At the transition-state theory on rev-vdW-DF2//r²SCAN+rVV10 level, the reaction O-[C3H9Si]* + MoO2Cl2 → O-MoO2Cl* + [C3H9Si]Cl at a full inhibitor layer of (dimethylamino)trimethylsilane (bound by SiMe3(NMe2) + H* → SiC3H9* + C2H7N; 3.1 per nm²) on hydroxylated monoclinic HfO2(-111) slab with a terminal OH density of 2.3 nm⁻² and a bridging OH density of 2.3 nm⁻² (1.31 nm² cell, gas at 10 Pa) (remark: not checked against measurements; an unconfirmed saddle; with estimated vibrations) shows an E_a(from adsorbed state, 400 °C) in the Arrhenius rate law of 0.95 eV, a decadic logarithm of the rate coefficient in s⁻¹ for reaction out of the adsorbed state at 400 °C of 3.7, a log10 of the reverse rate constant in s⁻¹ at 400 °C of 1.3 and a decadic logarithm of the reaction probability per incident molecule at 400 °C of -11.7.